DFT results

Fe2AsSe3 (Pm) by DFT (r2SCAN) (remark: the crystal is unstable) => negative of the reaction energy (−ΔEr) with solid S 1.50 eV per S atom